Calculations on conversion of Ir(acac)* and O* into Ir* and CH₃C(O)₂CHC(CH₃)O* on an Ir(100) slab (acac: acetylacetonate) with rev-vdW-DF2 yield an Ir–C distance in the transition state, breaking bond of 3.20 Å, a C–O distance in the transition state, forming bond of 2.22 Å, a magnitude of the imaginary vibrational wavenumber at the saddle point, slab kept rigid of 146 cm⁻¹, a net charge on the adsorbate at the saddle point (Bader partitioning) of -1.35 e and a ZPE(TS) − ZPE(reactant state) of 0.02 eV.